Computed values

crystal	symmetry	case	theory	quadrupole coupling constant e²qQ/h of ⁷⁵As [MHz]	EFG asymmetry (V$_{xx}$ − V$_{yy}$)/V$_{zz}$	Voronoi spin population of the atom [electrons]	site-projected net spin of s character (PAW sphere) [electrons]	p-projected spin magnetization within the atom's PAW sphere [electrons]
zinc-blende GaAs	F-43m	interstitial W, charge +2, spin 1, about C3v symmetry, nucleus: As with 4 Ga at 2.38 to 2.47 Å, 5.07 Å from the atom with the most spin, mean of 3 alike	hybrid DFT (HSE06)	60.4	0.07	0.017	0.002	0.010